Computed values

compound	space group	method	net magnetic moment [μB per atom]
Ca₃MgCdSb₂Te₂	#160	r2SCAN+rVV10	0.00
CsSi₃P₂	#43	r2SCAN+rVV10	0.00
Te₃SO₁₂	#2	r2SCAN	0.00
Na₁₆Hg₃Te₈	#123	r2SCAN+rVV10	0.00
KIn₉As₈Te₂	#119	r2SCAN+rVV10	0.00
Y₂Sc₃O₇	#12	r2SCAN	0.00
Rb₄SrLa₂HfO₈	#64	r2SCAN+rVV10	0.00
Sc₂SnO₅	#58	r2SCAN	0.00